[HSE06] Al₂ScB₃N₆ in Cm, neutral B-site vacancy (site 2 of 3), 36-atom supercell: calculated HOMO-LUMO energy gap ΔEHL = 2.174 eV, total spin moment per cell = 1 μ_B, highest spin magnetic moment among all atomic sites = 0.426 μ_B